First-principles data

amorphous TiO2, one He atom, at one cell's bottleneck, in a ring of 5 Ti and 5 O atoms, centred 1.63 Å from the nearest atom of the undisturbed glass, closest contact He to O 2.17 Å, at the transition state; r2SCAN+rVV10 (remark: a learned potential made the glass; bonds of the glass change); Bader effective charge of helium: -0.03 e; maximum displacement magnitude among the glass matrix atoms: 0.85 Å; glass strain energy: 0.44 eV
a-HfSiO₄, one He atom, most stable site in a single supercell, center 3.04 Å from the nearest unperturbed host atom, shortest guest–host distance d(He–O) = 3.04 Å, static; r2SCAN+rVV10 (remark: a learned potential made the glass); Bader effective charge of helium: -0.01 e; maximum displacement magnitude among the glass matrix atoms: 0.02 Å; glass strain energy: 0.00 eV
a-Si₂N₂O, one He atom, transition state, bottleneck of one cell, ring atoms: 5 Si, 3 N and 2 O, center to nearest atom of unperturbed glass: 1.58 Å, shortest contact: 1.99 Å for He–O; r2SCAN+rVV10 (remark: a learned potential made the glass); Bader effective charge of helium: -0.05 e; maximum displacement magnitude among the glass matrix atoms: 0.42 Å; glass strain energy: 0.37 eV
a-SiO₂ with OH:Si = 1:6 (Si₃₆O₇₅H₆ cell), one He atom, at the saddle point of the hop through one cell's limiting aperture, centered 2.49 Å from the closest atom of the undeformed glass, nearest contact He–O 2.55 Å; r2SCAN+rVV10 (remark: the glass is a bond-switching model); Bader effective charge of helium: -0.01 e; maximum displacement magnitude among the glass matrix atoms: 0.07 Å; glass strain energy: 0.01 eV
TiN (Fm-3m), He trapped at a vacancy of Ti, He next to 6 N; r2SCAN; q_Bader(He): -0.06 e; He Bader volume: 4.8 Å³
organosilicate glass (SiCOH) with CH2 as a quarter of its bridges (modelled as Si32C16O48H32), one He atom, at one cell's lowest site, centred 2.35 Å from the nearest atom of the undisturbed glass, closest contact He to H 2.42 Å, at rest; r2SCAN+rVV10 (remark: the glass is a bond-switching model); Bader effective charge of helium: -0.01 e; maximum displacement magnitude among the glass matrix atoms: 0.08 Å; glass strain energy: 0.00 eV
a-ZrO₂, one He atom, most stable site in a single supercell, center 2.38 Å from the nearest unperturbed host atom, shortest guest–host distance d(He–O) = 2.41 Å, static; r2SCAN+rVV10 (remark: a learned potential made the glass); Bader effective charge of helium: -0.03 e; maximum displacement magnitude among the glass matrix atoms: 0.06 Å; glass strain energy: 0.01 eV
hydrogenated amorphous silicon carbide (SiC:H) with 42% H (modelled as Si40C44H60), one He atom, at one cell's bottleneck, centred 1.83 Å from the nearest atom of the undisturbed glass, closest contact He to H 1.92 Å, at the transition state; r2SCAN+rVV10 (remark: the glass is a bond-switching model); Bader effective charge of helium: -0.03 e; maximum displacement magnitude among the glass matrix atoms: 0.20 Å; glass strain energy: 0.06 eV
a-Ga₂O₃, one He atom, TS geometry at one supercell's bottleneck, ringed by 5 Ga and 5 O atoms and centred 1.43 Å from the nearest atom of the empty host, with a closest He–O contact of 2.12 Å; r2SCAN+rVV10 (remark: a learned potential made the glass; bonds of the glass change); Bader effective charge of helium: -0.04 e; maximum displacement magnitude among the glass matrix atoms: 0.92 Å; glass strain energy: 0.83 eV
methyl-terminated OSG (SiCOH) with Me/Si ≈ 0.67 (Si₂₇C₁₈O₄₅H₅₄ cell), one He atom, at the saddle point of the hop through one cell's limiting aperture, centered 2.26 Å from the closest atom of the undeformed glass, nearest contact He–H 2.45 Å; r2SCAN+rVV10 (remark: the glass is a bond-switching model; what the saddle joins is unconfirmed; the barrier is only a lower bound for its path); Bader effective charge of helium: -0.01 e; maximum displacement magnitude among the glass matrix atoms: 0.37 Å; glass strain energy: 0.02 eV
Mo (Im-3m), interstitial He at the coherent twin boundary on (112); r2SCAN; Bader charge on He at the most stable fault site: -0.17 e; dNN(He), lowest-energy fault site: 1.864 Å; net atomic charge of He from Bader analysis, far from the fault: -0.19 e; He nearest-neighbour distance far from the fault plane: 1.926 Å; relaxation volume Ω_rel in the bulk-like region distant from the fault: 6.1 Å³
a-HfO₂, one He atom, most stable site in a single supercell, center 2.13 Å from the nearest unperturbed host atom, shortest guest–host distance d(He–O) = 2.24 Å, static; r2SCAN+rVV10 (remark: a learned potential made the glass); Bader effective charge of helium: -0.04 e; maximum displacement magnitude among the glass matrix atoms: 0.13 Å; glass strain energy: 0.06 eV
densified a-SiO₂, one He atom, TS geometry at one supercell's bottleneck, ringed by 8 Si and 8 O atoms and centred 1.96 Å from the nearest atom of the empty host, with a closest He–O contact of 2.23 Å; r2SCAN+rVV10 (remark: the glass is a bond-switching model); Bader effective charge of helium: -0.02 e; maximum displacement magnitude among the glass matrix atoms: 0.40 Å; glass strain energy: 0.07 eV
a-Nb₂O₅, one He atom, TS geometry at one supercell's bottleneck, ringed by 6 Nb and 6 O atoms and centred 2.08 Å from the nearest atom of the empty host, with a closest He–O contact of 2.35 Å; r2SCAN+rVV10 (remark: a learned potential made the glass); Bader effective charge of helium: -0.02 e; maximum displacement magnitude among the glass matrix atoms: 0.34 Å; glass strain energy: 0.04 eV
a-BN (sp²), one He atom, one cell's bottleneck, TS, ring atoms: 8 B + 8 N, center to nearest atom of undisturbed glass: 2.03 Å, shortest contact: He–B 2.17 Å; r2SCAN+rVV10 (remark: the glass is a bond-switching model); Bader effective charge of helium: -0.03 e; maximum displacement magnitude among the glass matrix atoms: 0.17 Å; glass strain energy: 0.08 eV
a-Al₂SiO₅, one He atom, transition state, bottleneck of one cell, ring atoms: 4 Al, 2 Si and 6 O, center to nearest atom of unperturbed glass: 1.73 Å, shortest contact: 2.11 Å for He–O; r2SCAN+rVV10 (remark: a learned potential made the glass); Bader effective charge of helium: -0.04 e; maximum displacement magnitude among the glass matrix atoms: 0.39 Å; glass strain energy: 0.25 eV
borophosphosilicate glass with three B and two P to 14 Si (modelled as Si28B6P4O75), one He atom, at one cell's lowest site, centred 3.08 Å from the nearest atom of the undisturbed glass, closest contact He to O 3.08 Å, at rest; r2SCAN+rVV10 (remark: the glass is a bond-switching model); Bader effective charge of helium: -0.01 e; maximum displacement magnitude among the glass matrix atoms: 0.01 Å; glass strain energy: 0.00 eV
cubic InAs (indium monoarsenide) (F4̄3m, no. 216), He in an interstitial site at the coherent twin boundary with (111) twin plane, ortho-twin, in the 0 charge state; r2SCAN; Bader charge on He at the most stable fault site: -0.06 e; dNN(He), lowest-energy fault site: 2.829 Å; net atomic charge of He from Bader analysis, far from the fault: -0.07 e; He nearest-neighbour distance far from the fault plane: 2.703 Å; relaxation volume Ω_rel in the bulk-like region distant from the fault: 4.0 Å³
a-GeS₂, one He atom, most stable site in a single supercell, center 3.64 Å from the nearest unperturbed host atom, shortest guest–host distance d(He–S) = 3.65 Å, static; r2SCAN+rVV10 (remark: a learned potential made the glass); Bader effective charge of helium: -0.01 e; maximum displacement magnitude among the glass matrix atoms: 0.02 Å; glass strain energy: 0.00 eV
a-SiCN:H (21 at.% H, Si₄₆N₃₂C₂₆H₂₈), one He atom, most stable site in a single supercell, center 2.37 Å from the nearest unperturbed host atom, shortest guest–host distance d(He–H) = 2.39 Å, static; r2SCAN+rVV10 (remark: the glass is a bond-switching model); Bader effective charge of helium: -0.02 e; maximum displacement magnitude among the glass matrix atoms: 0.02 Å; glass strain energy: 0.00 eV
a-Zr₂Al₂O₇, one He atom, transition state, bottleneck of one cell, ring atoms: 2 Al, 2 Zr and 4 O, center to nearest atom of unperturbed glass: 1.61 Å, shortest contact: 2.04 Å for He–O; r2SCAN+rVV10 (remark: a learned potential made the glass; bonds of the glass change); Bader effective charge of helium: -0.06 e; maximum displacement magnitude among the glass matrix atoms: 0.86 Å; glass strain energy: 0.60 eV; residual E_strain (gas removed): 0.16 eV
amorphous fluorinated silicon oxide (SiOF) with 7 at.% fluorine (simulation cell Si₃₆F₈O₆₈), one He atom, most stable site in a single supercell, center 3.17 Å from the nearest unperturbed host atom, shortest guest–host distance d(He–O) = 3.18 Å, static; r2SCAN+rVV10 (remark: the glass is a bond-switching model); Bader effective charge of helium: -0.01 e; maximum displacement magnitude among the glass matrix atoms: 0.01 Å; glass strain energy: 0.00 eV